Pt2TiSn in Cmcm by DFT (r2SCAN) → real part of the relative permittivity at 633 nm 4.8, imaginary part of the relative permittivity at 633 nm 24
Ba2Ag4Ga3Sn in P-4m2 by DFT (r2SCAN) → stiffness coefficient c11 89.4 GPa, stiffness coefficient c12 22.2 GPa, stiffness coefficient c13 50.6 GPa, stiffness coefficient c33 71.3 GPa, stiffness coefficient c44 20.5 GPa, stiffness coefficient c66 11.6 GPa
BaF₈Sn₂V in P-1 by r2SCAN+U → VBM offset between the two spin channels 1.60 eV, E_CBM(opposite spin) − E_CBM 0.03 eV
Sc5SiS5 in C2/m by DFT (r2SCAN) → per-atom electron population of the occupied Sc(3d) states 1.8, per-atom electron population of the occupied Si(3p) states 3.4, Si 3p-band center vs. EF (occupied states) -2.13 eV, per-atom electron population of the occupied S(3p) states 4.8, S 3p-band center vs. EF (occupied states) -4.30 eV